DFT results

r2SCAN gives YSc$_2$AgO (space group P4/mmm) a distance between the nearest scandium and oxygen atoms of 2.21 angstrom, a distance between the nearest yttrium and oxygen atoms of 2.36 angstrom and a distance between the nearest yttrium and silver atoms of 3.12 angstrom.
r2SCAN+rVV10 gives C6H10CdCl4N2 (space group P21/c) a distance between the nearest nitrogen and hydrogen atoms of 1.04 angstrom, a distance between the nearest hydrogen and carbon atoms of 1.08 angstrom, a NN C–C separation of 1.39 angstrom, a distance between the nearest hydrogen and chlorine atoms of 2.14 angstrom and a distance between the nearest cadmium and chlorine atoms of 2.55 angstrom.
r2SCAN predicts that AgTa(PO$_4$)$_2$ (space group C2/m) has a distance between the nearest phosphorus and oxygen atoms of 1.48 angstrom, a distance between the nearest tantalum and oxygen atoms of 1.94 angstrom and a distance between the nearest silver and oxygen atoms of 2.12 angstrom.
r2SCAN+rVV10 gives HgPdSe2 (space group C2/m) a distance between the nearest palladium and selenium atoms of 2.47 angstrom and a distance between the nearest mercury and selenium atoms of 2.51 angstrom.
r2SCAN predicts that Tm$_2$Au$_2$Sn (space group P4$_2$/mnm) has a NN Au–Au separation of 2.82 angstrom, a distance between the nearest thulium and gold atoms of 2.87 angstrom and a distance between the nearest gold and tin atoms of 3.06 angstrom.
r2SCAN predicts that Zr$_2$Cu$_3$Zn$_9$ (space group Cmcm) has a distance between the nearest copper and zinc atoms of 2.41 angstrom and a distance between the nearest zirconium and zinc atoms of 2.89 angstrom.
r2SCAN gives MgHfZr4 (space group P21/m) a NN Zr–Zr separation of 3.08 angstrom, a distance between the nearest hafnium and zirconium atoms of 3.12 angstrom and a NN Mg–Mg separation of 3.19 angstrom.
r2SCAN gives RhPt$_8$ (space group I4/mmm) a NN Pt–Pt separation of 2.75 angstrom and a distance between the nearest rhodium and platinum atoms of 2.76 angstrom.
r2SCAN gives MnFe$_2$Co (space group I4/mmm) a NN Fe–Fe separation of 2.54 angstrom and a distance between the nearest manganese and cobalt atoms of 2.54 angstrom.
r2SCAN predicts that TaFeAl (space group Imma) has a NN Fe–Fe separation of 2.44 angstrom, a distance between the nearest iron and aluminum atoms of 2.47 angstrom and a distance between the nearest tantalum and aluminum atoms of 2.89 angstrom.
r2SCAN gives MgSnSe$_2$ (space group R$\bar{3}$m) a distance between the nearest magnesium and selenium atoms of 2.79 angstrom and a distance between the nearest tin and selenium atoms of 3.01 angstrom.
r2SCAN predicts that Li$_2$AgPb (space group F$\bar{4}$3m) has a distance between the nearest lithium and silver atoms of 2.90 angstrom, a NN Li–Li separation of 2.90 angstrom and a distance between the nearest lithium and lead atoms of 2.90 angstrom.
r2SCAN gives Zr$_3$Ni$_4$Si$_2$ (space group P$\bar{6}$2m) a distance between the nearest nickel and silicon atoms of 2.44 angstrom, a NN Ni–Ni separation of 2.46 angstrom and a distance between the nearest zirconium and nickel atoms of 2.48 angstrom.
r2SCAN gives Ti$_8$Co$_3$Al$_4$ (space group P$\bar{4}$m2) a distance between the nearest titanium and cobalt atoms of 2.38 angstrom, a distance between the nearest cobalt and aluminum atoms of 2.51 angstrom and a distance between the nearest titanium and aluminum atoms of 2.76 angstrom.
r2SCAN+rVV10 predicts that C$_{18}$H$_{17}$FO$_4$ (space group P$\bar{1}$) has a distance between the nearest carbon and hydrogen atoms of 1.08 angstrom, a distance between the nearest carbon and oxygen atoms of 1.24 angstrom, a NN C–C separation of 1.35 angstrom and a distance between the nearest carbon and fluorine atoms of 1.35 angstrom.
r2SCAN predicts that Y$_2$Cr$_4$Ga$_3$C$_3$ (space group C2/c) has a distance between the nearest chromium and carbon atoms of 1.99 angstrom, a distance between the nearest yttrium and carbon atoms of 2.40 angstrom and a NN Ga–Ga separation of 2.67 angstrom.
r2SCAN+rVV10 predicts that Cs$_2$LaGdS$_4$ (space group P$\bar{3}$m1) has a distance between the nearest gadolinium and sulfur atoms of 2.82 angstrom, a distance between the nearest lanthanum and sulfur atoms of 2.89 angstrom and a distance between the nearest cesium and sulfur atoms of 3.49 angstrom.
r2SCAN+rVV10 gives Na2Sr2US6 (space group C2/m) a distance between the nearest uranium and sulfur atoms of 2.55 angstrom, a distance between the nearest sodium and sulfur atoms of 2.86 angstrom and a distance between the nearest strontium and sulfur atoms of 2.93 angstrom.
r2SCAN gives Ta$_3$W$_6$Mo (space group P2$_1$/m) a distance between the nearest tungsten and molybdenum atoms of 2.73 angstrom, a NN W–W separation of 2.74 angstrom and a distance between the nearest tantalum and tungsten atoms of 2.76 angstrom.
r2SCAN+U predicts that CrIrF$_6$ (space group R$\bar{3}$) has a distance between the nearest chromium and fluorine atoms of 1.92 angstrom and a distance between the nearest iridium and fluorine atoms of 2.01 angstrom.
r2SCAN+rVV10 predicts that K2CaZrSe4 (space group P2/m) has a distance between the nearest zirconium and selenium atoms of 2.69 angstrom, a distance between the nearest calcium and selenium atoms of 2.91 angstrom and a distance between the nearest potassium and selenium atoms of 3.17 angstrom.
r2SCAN+rVV10 gives Ba$_{12}$Pt$_5$P (space group C2/m) a distance between the nearest barium and platinum atoms of 3.11 angstrom and a distance between the nearest barium and phosphorus atoms of 3.14 angstrom.
r2SCAN+rVV10 gives BaSr$_8$As$_6$ (space group R$\bar{3}$) a distance between the nearest strontium and arsenic atoms of 3.07 angstrom and a distance between the nearest barium and arsenic atoms of 3.43 angstrom.
r2SCAN gives LiMnIrO$_6$ (space group C2) a distance between the nearest manganese and oxygen atoms of 1.86 angstrom, a distance between the nearest iridium and oxygen atoms of 1.88 angstrom and a distance between the nearest lithium and oxygen atoms of 2.15 angstrom.
r2SCAN+rVV10 predicts that C$_{14}$H$_{22}$O$_8$P$_2$S$_2$ (space group P$\bar{1}$) has a distance between the nearest hydrogen and oxygen atoms of 1.02 angstrom, a distance between the nearest carbon and hydrogen atoms of 1.08 angstrom, a NN C–C separation of 1.37 angstrom, a distance between the nearest phosphorus and oxygen atoms of 1.50 angstrom and a distance between the nearest oxygen and sulfur atoms of 1.53 angstrom.
r2SCAN+rVV10 predicts that HgGaCl (space group P$\bar{1}$) has a distance between the nearest gallium and chlorine atoms of 2.49 angstrom and a distance between the nearest mercury and gallium atoms of 2.60 angstrom.
r2SCAN gives IrAsP (space group P2$_1$) a distance between the nearest iridium and phosphorus atoms of 2.32 angstrom and a distance between the nearest arsenic and phosphorus atoms of 2.35 angstrom.
r2SCAN gives Ti$_6$In$_2$C (space group Fm$\bar{3}$m) a distance between the nearest titanium and carbon atoms of 2.13 angstrom and a distance between the nearest titanium and indium atoms of 2.98 angstrom.
r2SCAN gives ordered Hf$_{0.25}$Ti$_{0.75}$ (space group Cmcm) a NN Ti–Ti separation of 2.93 angstrom and a distance between the nearest hafnium and titanium atoms of 2.95 angstrom.
r2SCAN gives Sc$_2$Au$_2$Sn (space group P4/mbm) a NN Au–Au separation of 2.79 angstrom, a distance between the nearest scandium and gold atoms of 2.80 angstrom and a distance between the nearest gold and tin atoms of 2.98 angstrom.
r2SCAN predicts that ScMg8Pt6 (space group R-3) has a distance between the nearest magnesium and platinum atoms of 2.68 angstrom and a distance between the nearest scandium and platinum atoms of 2.70 angstrom.
r2SCAN predicts that GdSb$_3$O$_9$ (space group P2$_1$/m) has a distance between the nearest antimony and oxygen atoms of 1.88 angstrom and a distance between the nearest gadolinium and oxygen atoms of 2.35 angstrom.